Computed values

We ran DFT (PBEsol) on Sn5Cu6 in C2/c (η′-phase structure, axes b < c < a, β = 98°, in shear on (110) along [1-10], other stresses relaxed) and found that its shear force per unit deformed area at 1.4% shear strain is 0.61 GPa, its shear force per unit deformed area at 3.5% shear strain is 1.54 GPa, its shear force per unit deformed area at 7% shear strain is 2.93 GPa, its shear force per unit deformed area at 10.5% shear strain is 4.13 GPa, its shear force per unit deformed area at 14% shear strain is 5.09 GPa and its shear force per unit deformed area at 17.5% shear strain is 5.61 GPa.
When magnesium aluminate in Fd-3m (spinel structure, in shear on (111) along [11-2], other stresses relaxed) is calculated with DFT (r2SCAN), the shear force per unit deformed area at 21% shear strain is 9.71 GPa, the shear force per unit deformed area at 24.5% shear strain is 10.5 GPa, the shear force per unit deformed area at 28% shear strain is 11.7 GPa and the shear force per unit deformed area at 31.5% shear strain is 13.5 GPa.
When NbAl3 in I4/mmm (D022 structure, in shear on (001) along [110], other stresses relaxed) is calculated with RPBE, the shear force per unit deformed area at 1.4% shear strain is 1.41 GPa, the shear force per unit deformed area at 3.5% shear strain is 3.48 GPa, the shear force per unit deformed area at 7% shear strain is 6.82 GPa, the shear force per unit deformed area at 10.5% shear strain is 9.89 GPa, the shear force per unit deformed area at 14% shear strain is 12.5 GPa and the shear force per unit deformed area at 17.5% shear strain is 14.5 GPa.
When niobium disilicide in P6222 (C40 structure, in shear on (0001) along [01-10], other stresses relaxed) is calculated with RPBE, the shear force per unit deformed area at 1.4% shear strain is 1.83 GPa, the shear force per unit deformed area at 3.5% shear strain is 4.55 GPa, the shear force per unit deformed area at 7% shear strain is 8.96 GPa, the shear force per unit deformed area at 10.5% shear strain is 13.1 GPa, the shear force per unit deformed area at 14% shear strain is 16.6 GPa and the shear force per unit deformed area at 17.5% shear strain is 19.3 GPa.